a free-standing (101) film of 6 cation layers cut from tetragonal (P42/nmc) Hf0.5Zr0.5O2, indexed on a 3.6 × 3.6 × 5.2 Å cell, Hf and Zr in alternate planes, bare, doped with 1 Ce for Hf per 45 Å² cell, dopants in the second cation layer | one-shot HSE06 on r²SCAN+rVV10 orbitals and geometries (remark: the same calculation in r2SCAN+rVV10 missed its lab check) | segregation energy of Ce from the film's middle, negative if favorable: 0.008 eV per Ce